ZnSnP2(100) covered by KMgF3(100) by r²SCAN+rVV10 with HSE06 band edges → valence band offset of KMgF3 with respect to ZnSnP2 -3.18 eV, conduction band offset of KMgF3 with respect to ZnSnP2 4.90 eV
BeSe(100) covered by GaAs(100) by r²SCAN+rVV10 with HSE06 band edges → valence band offset of GaAs with respect to BeSe 0.604 eV, conduction band offset of GaAs with respect to BeSe -1.43 eV
ZnTe(110) on cubic CdSe(110) by r²SCAN+rVV10 → separation work 0.936 J/m2, shortest interfacial contact distance 2.45 Å, interfacial dipole energy 0.0101 eV
MgV3O4 (P-4m2) by r²SCAN → total magnetic moment per atom 0.0 Bohr magnetons per atom
BL GeP by r²SCAN+rVV10 → interfacial work of separation 0.284 J/m2, shear stiffness Ks 32.5 GPa/nm, vdW gap between facing atomic planes 1.83 Å
HfN(100) contact on AlInP2(112) [zincblende (110)] by r²SCAN+rVV10 with HSE06 band edges (remark: this method failed a lab check: a barrier's change between two metals on one substrate) → electron injection barrier 1.38 eV, hole injection barrier 0.804 eV
Ho2O2Se(0001) on hexagonal GaN(0001)A by r²SCAN+rVV10 → separation work 2.53 J/m2, shortest interfacial contact distance 1.93 Å, interfacial dipole energy 0.626 eV
interface of Si1−xGex (x = 0.875) with GaP1−xSbx (x = 0.6875) on a (110) In0.25Ga0.75As substrate by HSE06 with spin–orbit coupling → valence band offset of Si0.125Ge0.875 with respect to GaP0.3125Sb0.6875 -0.0144 eV, theoretical energy gap of Si0.125Ge0.875 0.392 eV, theoretical energy gap of GaP0.3125Sb0.6875 0.737 eV
HfSe2(0001) on c-BN(110) by r²SCAN+rVV10 → separation work 0.309 J/m2, shortest interfacial contact distance 3.26 Å, interfacial dipole energy 0.113 eV
AlInP2(100) [zincblende (110)] covered by ScAlO3(100) by r²SCAN+rVV10 with HSE06 band edges → valence band offset of ScAlO3 with respect to AlInP2 -2.68 eV, conduction band offset of ScAlO3 with respect to AlInP2 1.67 eV
F-43m GaP(110) on P21/c Ba2TiO4(10-1) by r²SCAN+rVV10 with HSE06 band edges → valence band offset of GaP with respect to Ba2TiO4 2.30 eV, conduction band offset of GaP with respect to Ba2TiO4 -1.25 eV
interface of InxGa1−xAs (x = 0.5) with InAs1−xPx (x = 0.75) on a (001) InAs0.25P0.75 substrate by HSE06 with spin–orbit coupling → conduction band offset of InAs0.25P0.75 with respect to In0.5Ga0.5As 0.200 eV, valence band offset of In0.5Ga0.5As with respect to InAs0.25P0.75 0.327 eV, theoretical energy gap of In0.5Ga0.5As 0.555 eV, theoretical energy gap of InAs0.25P0.75 1.08 eV
1L-BiOI supported on RuO2(110) by r²SCAN+rVV10 → Wad (unrelaxed) 0.415 J/m2, interfacial separation d_int 2.35 Å, contact work function 5.49 eV, shift of the vacuum level caused by the 2D overlayer -0.442 eV
Fm-3m SrF2(110) on I-43m Li3NbO4(110) by r²SCAN+rVV10 with HSE06 band edges → valence band offset of SrF2 with respect to Li3NbO4 -2.97 eV, conduction band offset of SrF2 with respect to Li3NbO4 0.622 eV
KMgF3(100) on Ba2MgWO6(100) by r²SCAN+rVV10 → separation work 2.00 J/m2, shortest interfacial contact distance 1.94 Å, interfacial dipole energy 1.08 eV
Pnma SrHfO3(001) on P-4m2 InGaAs2(100) [zincblende (110)], fit 3 by r²SCAN+rVV10 → separation work 1.33 J/m2, shortest interfacial contact distance 1.94 Å, interfacial dipole energy -1.84 eV
tetragonal HfO2(001) covered by SrO(100) by r²SCAN+rVV10 with HSE06 band edges → valence band offset of SrO with respect to HfO2 2.46 eV, conduction band offset of SrO with respect to HfO2 0.928 eV
Mg2Ir2Si (Immm) by GGA-PBEsol → total magnetic moment per atom 0.0 Bohr magnetons per atom
P6/mmm LaCu2(10-11) on Pmc21 AlGaN2(110) [wurtzite (10-10)], fit 2 by r²SCAN+rVV10 with HSE06 band edges (remark: this method failed a lab check: a barrier's change between two metals on one substrate) → electron injection barrier 1.97 eV, hole injection barrier 2.42 eV
Sc(0001)/LaScO3(100) (orthorhombic perovskite type) interface by r²SCAN+rVV10 → equilibrium interface separation deq 1.33 Å
Fm-3m LiF(100) on I-42d AgInTe2(001) by r²SCAN+rVV10 with HSE06 band edges → valence band offset of LiF with respect to AgInTe2 -3.65 eV, conduction band offset of LiF with respect to AgInTe2 7.40 eV
Hf2NiRu (Fm-3m) by r²SCAN → rigidity modulus 62.6 GPa, Young's modulus 168 GPa
NaF(100) on Cs2S3(110) by r²SCAN+rVV10 → separation work 0.187 J/m2, shortest interfacial contact distance 2.82 Å, interfacial dipole energy 0.278 eV
interface between Ir and GaSb(110) by r²SCAN with HSE06 band edges (remark: this method failed a lab check: a barrier's change between two contacts on one III–V crystal; this method failed a lab check: a barrier's change between two nitrides or other such compounds on Si or Ge) → electron injection barrier 0.274 eV, hole injection barrier 0.264 eV
F-43m ZnS(110) on P42/mnm MnF2(100) by r²SCAN+rVV10 → separation work 0.412 J/m2, shortest interfacial contact distance 2.06 Å, interfacial dipole energy -0.176 eV
yttrium hafnate pyrochlore by r²SCAN → rigidity modulus 103 GPa, Young's modulus 260 GPa
ScVO4(100) on LuVO4(100) by r²SCAN+rVV10 → separation work 1.71 J/m2, shortest interfacial contact distance 2.13 Å, interfacial dipole energy 0.235 eV
2D heterostructure MoO3/PbI2 by HSE06 with r²SCAN's spin-orbit shift (remark: unreliable, as it has next to no gap) → theoretical energy gap of PbI2 2.54 eV, theoretical energy gap of MoO3 3.04 eV
P-3m1 PtSe2(0001) on Fm-3m Li2Te(110), fit 2 by r²SCAN+rVV10 (remark: this method failed a lab check: work of separation) → separation work 0.284 J/m2
hexagonal BN(0001) on AcOCl(001) by r²SCAN+rVV10 → separation work 0.256 J/m2, shortest interfacial contact distance 3.25 Å, interfacial dipole energy -0.217 eV
Hf(10-10) on LiOH(001) by r²SCAN+rVV10 → shortest interfacial contact distance 1.95 Å, interfacial dipole energy 3.33 eV
BaTe(100) on KInTe2(110) by r²SCAN+rVV10 → separation work 0.221 J/m2, shortest interfacial contact distance 3.49 Å, interfacial dipole energy 0.400 eV